We ran PBE+U on Pd(100)|MgO|NiO|MgO at −0.65% strain and found that its work function Φ is 3.49 eV, its ordering energy (ΔE_ord) is 108 meV, its in-plane stress of the film is -26.3 N/m and its work of separation is 0.685 J/m^2.